monoclinic Mg2Cd3ZnO6 (P2/m, monoclinic), ε_[010] = -0.5%, uniaxial
functional: PBEsol
cell volume per atom: 11.8 Å³/atom